Computed values

ωB97M-V//ωB97X-D3(BJ) gives the gas-phase dissociative ionization e⁻ + ScCl3(NHMe2) → ScCl3⁺ + HNMe2 + 2 e⁻ (remark: not checked against measurements) a thermochemical threshold at 0 K of 12.73 eV.

CCSD(T)//ωB97X-D3(BJ) gives the gas-phase dissociative electron attachment e⁻ + AsH2Et → AsH2⁻ + C2H5 (remark: not checked against measurements) a thermochemical threshold at 0 K of 1.32 eV.

CCSD(T)//ωB97X-D3(BJ) gives the gas-phase ion-pair formation e⁻ + ZnEt(SMe) → Zn(SMe)⁻ + C2H5⁺ + e⁻ (remark: not checked against measurements) a thermochemical threshold at 0 K of 9.35 eV.

PBE0-D3(BJ)//ωB97X-D3(BJ) gives the gas-phase dissociative electron attachment e⁻ + GeBr2I2 → GeBr2I⁻ + I (remark: not checked against measurements) a thermochemical threshold at 0 K of -1.35 eV.

ωB97M-V//ωB97X-D3(BJ) gives the gas-phase dissociative ionization e⁻ + SnCl(NMe2) → SnCl⁺ + NMe2 + 2 e⁻ (remark: not checked against measurements) a thermochemical threshold at 0 K of 9.88 eV.

PBE0-D3(BJ)//ωB97X-D3(BJ) gives the gas-phase dissociative electron attachment e⁻ + AlCl2(OSiH3) → AlCl2 + SiH3O⁻ (remark: not checked against measurements) a thermochemical threshold at 0 K of 2.36 eV.

ωB97M-V//ωB97X-D3(BJ) gives the gas-phase ion-pair formation e⁻ + TiF4(NCMe) → TiF4⁻ + MeCN⁺ + e⁻ (NCMe: acetonitrile) (remark: not checked against measurements) a thermochemical threshold at 0 K of 10.62 eV.

PBE0-D3(BJ)//ωB97X-D3(BJ) gives the gas-phase dissociative electron attachment e⁻ + MoO(NMe2)2 → MoO(NMe2) + NMe2⁻ (remark: not checked against measurements) a thermochemical threshold at 0 K of 2.66 eV.

B2GP-PLYP-D3(BJ)//ωB97X-D3(BJ) predicts that SiCl$_{3}$⁻ formation by electron attachment to gas-phase SiCl$_{3}$Br with loss of a neutral bromine atom (remark: not checked against measurements) has a thermochemical threshold at 0 K of 1.02 eV.

ωB97M-V//ωB97X-D3(BJ) gives the gas-phase dissociative electron attachment e⁻ + TaClBr → TaCl⁻ + Br (remark: not checked against measurements; includes a large, rough spin-orbit shift; a ground state's spin is unsure) a thermochemical threshold at 0 K of 3.03 eV.

PBE0-D3(BJ)//ωB97X-D3(BJ) gives the gas-phase ion-pair formation e⁻ + SiCpF2 → SiCpF⁺ + F⁻ + e⁻ (remark: not checked against measurements) a thermochemical threshold at 0 K of 9.12 eV.

B2GP-PLYP-D3(BJ)//ωB97X-D3(BJ) gives the reaction YH$_{2}$(NH$_{2}$)(g) + e⁻ → YH$_{2}$⁺(g) + NH$_{2}$(g) + 2e⁻ (remark: not checked against measurements) a thermochemical threshold at 0 K of 10.55 eV.

r2SCAN-D4//ωB97X-D3(BJ) predicts that the gas-phase dissociative ionization e⁻ + RhCp(C2H4)2 → RhCp(C2H4)⁺ + C2H4 + 2 e⁻ (remark: not checked against measurements) has a thermochemical threshold at 0 K of 8.40 eV.

PBE0-D3(BJ)//ωB97X-D3(BJ) gives the gas-phase dissociative ionization e⁻ + OAc → CH3CO + O⁺ + 2 e⁻ (parent molecule: the neutral radical of the acetato ligand) (remark: not checked against measurements) a thermochemical threshold at 0 K of 18.33 eV.

ωB97M-V//ωB97X-D3(BJ) gives the gas-phase ion-pair formation e⁻ + GaH2(OiPr) → GaH2⁻ + OiPr⁺ (rearranged) + e⁻ (remark: not checked against measurements) a thermochemical threshold at 0 K of 8.41 eV.

B2GP-PLYP-D3(BJ)//ωB97X-D3(BJ) predicts that the gas-phase electron-impact dissociative ionization Ru(CO)$_{3}$(OH$_{2}$) + e⁻ → CO⁺ + Ru(CO)$_{2}$(OH$_{2}$) + 2e⁻ (remark: not checked against measurements) has a thermochemical threshold at 0 K of 15.66 eV.

r2SCAN-D4//ωB97X-D3(BJ) predicts that the gas-phase dissociative ionization e⁻ + Pt(MeCp)Me3 → PtMe3 + MeCp⁺ + 2 e⁻ (remark: not checked against measurements; a ground state's spin is unsure) has a thermochemical threshold at 0 K of 10.83 eV.

r2SCAN-D4//ωB97X-D3(BJ) gives the gas-phase dissociative ionization e⁻ + GeH3Ph → GeH3 + Ph⁺ + 2 e⁻ (remark: not checked against measurements) a thermochemical threshold at 0 K of 11.67 eV.

ωB97M-V//ωB97X-D3(BJ) predicts that the gas-phase dissociative ionization e⁻ + ZrCl2(NMe2)2 → ZrCl2(NMe2)⁺ + NMe2 + 2 e⁻ (remark: not checked against measurements) has a thermochemical threshold at 0 K of 10.60 eV.

PBE0-D3(BJ)//ωB97X-D3(BJ) gives the gas-phase dissociative electron attachment e⁻ + SnMeBr3 → SnMeBr2 + Br⁻ (remark: not checked against measurements) a thermochemical threshold at 0 K of -0.09 eV.

PBE0-D3(BJ)//ωB97X-D3(BJ) gives the gas-phase dissociative electron attachment e⁻ + GeMe2(NMe2) → GeMe2 + NMe2⁻ (remark: not checked against measurements; a structure keeps a stray imaginary mode) a thermochemical threshold at 0 K of 1.63 eV.

B2GP-PLYP-D3(BJ)//ωB97X-D3(BJ) predicts that the gas-phase dissociative electron attachment e⁻ + ZrCl3(dmp) → ZrCl3 + dmp⁻ (dmp: 3-dimethylaminopropyl) (remark: not checked against measurements) has a thermochemical threshold at 0 K of 3.96 eV.

r2SCAN-D4//ωB97X-D3(BJ) predicts that BCl$_{2}$⁻ formation by electron attachment to gas-phase BCl$_{2}$Br with loss of a neutral bromine atom (remark: not checked against measurements) has a thermochemical threshold at 0 K of 3.08 eV.

CCSD(T)//ωB97X-D3(BJ) gives the electron-induced loss of a singly charged oxygen cation from gas-phase MoOBr$_{3}$ leaving neutral MoBr$_{3}$ and 2 free electrons (remark: not checked against measurements; some of this molecule's thresholds have a large triples correction) a thermochemical threshold at 0 K of 19.71 eV.